With r2SCAN meta-GGA, we obtain for CdZn2Te3 (Cc) a calculated Kane energy at the minimum direct band gap of 13.83 eV. With r2SCAN meta-GGA, we obtain for Sb2OS2 (P-1) a calculated Kane energy at the minimum direct band gap of 0.12 eV. Calculations on PbSb2O6-type calcium metaantimonate (P-31m) (gap: G0W0, wavelength: 589, thickness: 500) with r2SCAN meta-GGA yield a calculated Kane energy at the minimum direct band gap of 1.76 eV. With r2SCAN+U+rVV10, we obtain for hexagonal Mo2K3Br9 (P6_3/m) a calculated Kane energy at the minimum direct band gap of 0.00 eV and a calculated absorption onset relative to the band gap of 0.25 eV. Calculations on triclinic copper metavanadate (P-1) with r2SCAN+U yield a calculated Kane energy at the minimum direct band gap of 0.00 eV, a calculated absorption onset relative to the band gap of 0.16 eV, a 589 nm birefringence of 0.577 and a n at 589 nm of 2.84. With r2SCAN+U, we obtain for Y2W2O7 (C2/m) a calculated Kane energy at the minimum direct band gap of 0.15 eV, a calculated absorption onset relative to the band gap of 0.09 eV, a 589 nm birefringence of 0.464 and a n at 589 nm of 2.37. Calculations on orthorhombic PtLa2O4 (Cmce) (gap: HSE06, wavelength: 193, thickness: 500) with r2SCAN meta-GGA yield a calculated Kane energy at the minimum direct band gap of 0.00 eV. With r2SCAN meta-GGA, we obtain for Al2Si2O7 (C2/c) (gap: G0W0, wavelength: 308, thickness: 500) a calculated Kane energy at the minimum direct band gap of 0.00 eV. Calculations on orthorhombic Sn2InNa (P2_12_12_1) with r2SCAN meta-GGA yield a calculated Kane energy at the minimum direct band gap of 2.18 eV. With r2SCAN meta-GGA, we obtain for monoclinic Zn2CdSe3 (Cc) a calculated Kane energy at the minimum direct band gap of 11.91 eV. Calculations on triclinic BGGS (P1) with r2SCAN meta-GGA yield a calculated Kane energy at the minimum direct band gap of 0.05 eV. With r2SCAN+rVV10, we obtain for tetragonal sodium trihydroxozincate (P4_2bc) (gap: HSE06, wavelength: 589, thickness: 500) a calculated Kane energy at the minimum direct band gap of 1.42 eV. With r2SCAN meta-GGA, we obtain for monoclinic Hf3Sr2O8 (C2/m) (gap: HSE06, wavelength: 589, thickness: 500) a calculated Kane energy at the minimum direct band gap of 0.33 eV. Calculations on Mn5O8 (C2/m) with r2SCAN+U yield a calculated Kane energy at the minimum direct band gap of 0.22 eV, a calculated absorption onset relative to the band gap of 0.06 eV, a 589 nm birefringence of 0.615 and a n at 589 nm of 3.17. With r2SCAN+U, we obtain for monoclinic WTiCa2O6 (P2_1/c) a calculated Kane energy at the minimum direct band gap of 0.01 eV, a calculated absorption onset relative to the band gap of 0.52 eV, a 589 nm birefringence of 1.152 and a n at 589 nm of 1.77. Calculations on AgMgGaSe3 (Cm) with r2SCAN+rVV10 yield a calculated Kane energy at the minimum direct band gap of 1.39 eV.